DFT results

At the r²SCAN level, Tl2Mn5Se6 (space group F222) shows a maximum local magnetic moment of 4.17 Bohr magnetons, a magnetization of 0.16 T and an energy change from FM to the most stable non-FM ordering of -338 meV per magnetic atom.
At the r²SCAN level, Sc3NiCuSi (space group Cmcm) shows a ΔHf of -0.53 eV per atom.
According to r2SCAN+rVV10, RbNbO2 (space group P63/mmc) has a V/N of 13.4 A^3/atom.
At the r2SCAN+D4 level, TaTeBr3 (space group P2/c) shows a total magnetic moment per atom of 0.00 Bohr magnetons per atom.
At the r²SCAN level, KCuZnTe2 (space group I-4m2) shows a ΔHf of -0.63 eV per atom.
At the r2SCAN+rVV10 level, Hg3Au2S4 (space group I-42m) shows a total magnetic moment per atom of 0.00 Bohr magnetons per atom.
At the r2SCAN+U level, LiZnFeV2O8 (space group Cm) shows a maximum local magnetic moment of 3.99 Bohr magnetons, a magnetization of 0.00 T and an energy change from FM to the most stable non-FM ordering of -3 meV per magnetic atom.
According to GGA-PBE, perovskite-type TmRh3B has a shear modulus G of 91.6 GPa and a Young's modulus of 237 GPa.
At the GGA-PBE level, ThPb (space group Fm-3m) shows a total magnetic moment per atom of 0.00 Bohr magnetons per atom.
According to r²SCAN, Ba3Gd2Co2O10 (space group P321) has a maximum local magnetic moment of 6.80 Bohr magnetons, a magnetization of 0.00 T and an energy change from FM to the most stable non-FM ordering of -347 meV per magnetic atom.
At the DD-r2SCANH with spin-orbit coupling level, CsPaS3 (space group Pm-3m) shows a calculated band gap of 1.97 eV.
According to r2SCAN+U, RbCo2F6 (space group P21/m) has a ρ_calc of 4.12 g/cm³.
At the r²SCAN level, ScFeSb (space group Pnma) shows a calculated band gap of 0.00 eV.
According to r2SCAN+U, Bi2CoO2F4 (space group P-1) has a ΔHf of -2.13 eV per atom.
In the lab, BeF2 (Fd-3m) shows a cohesive energy of 359.4 kcal/mol (β-cristobalite). In the lab, BeF2 (amorphous) shows a density of 1.986 g/cm³ (298 K). According to r2SCAN+rVV10, ideal beta-cristobalite beryllium fluoride has a ρ_calc of 1.73 g/cm³ and a cohesive energy of 5.37 eV per atom.
At the GGA-PBE level, Na3Au (space group P63/mcm) shows a ΔHf of -0.14 eV per atom.
At the r²SCAN level, ZrVB4 (space group Cmmm) (without spin polarization) shows a ρ_calc of 5.54 g/cm³, a cohesive energy of 6.69 eV per atom and a total DOS at the Fermi energy of 0.235 per eV per atom.
At the GGA-PBE level, CaFe4B4 (space group P42/n) shows a ΔHf of -0.37 eV per atom.
At the r2SCAN+rVV10 level, FrTlY2Te4 (space group P2/m) shows a total magnetic moment per atom of 0.00 Bohr magnetons per atom.
According to r2SCAN+rVV10, LiYS2 (space group R-3m) has a V/N of 20.1 A^3/atom.
At the r²SCAN level, Mn3FeSiAs (space group Pmm2) shows a calculated band gap of 0.00 eV.
According to r2SCAN+U, NaVO2 (space group I41/a) has a total magnetic moment per atom of 0.00 Bohr magnetons per atom.
At the r²SCAN level, NaBa2Sn2As4 (space group C2/m) shows a V/N of 31.2 A^3/atom.
According to GGA-PBE, BaCaTiO4 (space group P21/m) has a V/N of 17.3 A^3/atom.